Calculated properties

r²SCAN+rVV10 run on Tl₃Si₂₆ in P3̄m1, No. 164 finished: enthalpy of formation = 0.0 eV atom⁻¹
r²SCAN+U run on CuIn₁₁W₁₂O₄₈ in C2/m, No. 12 finished: enthalpy of formation = -2.0 eV atom⁻¹
r2SCAN run on MgZrRu₂ in Fm3̄m, No. 225 finished: calculated energy gap = 0.0 eV
r2SCAN run on CaB4O7 in Pmn21 finished: high-frequency dielectric constant ε∞ (r2SCAN) = 3.02
r²SCAN+rVV10 run on zinc-blende indium monophosphide in F4̄3m, No. 216, (210) surface plane finished: γ_surf = 1.1 J m⁻²; vs expt.: InP (F-43m): surface energy 0.86 J/m² ((110) face, fracture surface energy)
r2SCAN run on Hf₅Ru₈In₅ in C2/m, No. 12 finished: net magnetization = 0.0 μ_B/atom
HSEsol run on LaBiAl₂O₆ in R3, No. 146 finished: calculated direct band gap = 4.75 eV, calculated electronic band gap Eg with SOC included = 4.01 eV, mass density = 7.77 g cm⁻³, energy relative to the most stable decomposition products = 26 meV per atom
the RPA on the bulk modulus (on r²SCAN's orbitals) run on NiAs-type TiSb in P63/mmc finished: B0 (RPA) = 95 GPa
r2SCAN run on Li₂TiN₂ in I4₁/acd, No. 142, (101) surface plane finished: γ_surf = 1.1 J m⁻²
r²SCAN+U run on CuVO₃ in C2/c, No. 15, (110) surface plane finished: E_ads(H₂O) on a metal or metalloid ion = -0.49 eV, E_ads(CO) on a metal or metalloid ion = -1.14 eV, adsorption energy difference (CO minus H₂O) at a metal or metalloid cation site = -0.65 eV
r2SCAN run on MnP-type rhodium monogermanide finished: bulk elastic modulus = 170 GPa
r2SCAN run on PaTc₃B₂ in P6/mmm, No. 191 finished: rigidity modulus = 35 GPa, modulus of elasticity in tension = 100 GPa